Calculated properties

At the DFT (r2SCAN) level, barium strontium beryllium phosphide (BaSrBeP2) in C2/m, monoclinic shows a net spin moment of 0.00 μ_B/atom.
According to DFT (PBEsol), PbHgF6 in I4122 has a formation energy per atom of -1.65 eV/atom.
According to PBE+U linear response, KMnGaAs2 in I-4m2 (transition: Néel) has a Weiss constant θ from linear-response Jij of -335 K, a width of the magnon spectrum calculated by linear response of 57 meV and a spin-wave speed c from linear-response exchange parameters of 22.7 km s⁻¹.
According to r²SCAN+rVV10, radium calcium iodide (Ra2CaI6) in P-62m, hexagonal has a crystallographic density Dx of 5.77 g/cc, an energy relative to the most stable decomposition products of 36 meV/atom and a cohesive energy per atom of 3.54 eV/atom.
According to DFT (r2SCAN), 2H-copper(I) aluminate in P63/mmc, hexagonal has a crystallographic density Dx of 5.14 g/cc, an energy relative to the most stable decomposition products of -30 meV/atom and a cohesive energy per atom of 5.58 eV/atom. When CuAlO2 (delafossite, R-3m) is measured, the density is 5.06 g/cm³.
At the hybrid DFT (HSE06) level, lithium fluorosilicate (Li2SiF6) in P-31m, trigonal shows a calculated minimum direct band gap of 11.26 eV.
At the DFT (r2SCAN) level, intermetallic LiHfPtIn in F-43m, cubic shows a formation energy per atom of -0.82 eV/atom.
According to r²SCAN+rVV10, Sc2InCl5F2 in P2/m has a bulk modulus B of 21 GPa.
According to r²SCAN+U, chromium vanadium oxide (Cr2V3O6) in C2/m, monoclinic has a formation energy per atom of -2.13 eV/atom.
At the DFT (r2SCAN) level, cesium lithium manganese oxide (Cs2LiMnO4) in Cmc21, orthorhombic shows a net spin moment of 0.00 μ_B/atom.
At the DFT (r2SCAN) level, intermetallic PdTl5Pb2 in I4/m, tetragonal shows a net spin moment of 0.00 μ_B/atom.
At the DFT (r2SCAN) level, wurtzite BAs in P63mc shows a formation energy per atom of -0.09 eV/atom.
According to DFT (r2SCAN), potassium scandium tungstate (KScW2O8) in P-3m1, trigonal has a crystallographic density Dx of 4.60 g/cc and a cohesive energy per atom of 6.30 eV/atom.
According to r²SCAN+U+rVV10 fit to orders, mean field, Cs2Cr2Cl5F in Cc (transition: Néel) has a molecular-field Néel point (fit to ordered spin states) of 170 K.
According to HSEsol, rubidium palladium selenide (Rb2Pd3Se4) in Fmmm, orthorhombic has a calculated minimum direct band gap of 1.91 eV, a crystallographic density Dx of 5.59 g/cc and an energy relative to the most stable decomposition products of -79 meV/atom.
At the r²SCAN+rVV10 level, Nb2V2O7F5 in P1 shows a formation energy per atom of -2.94 eV/atom.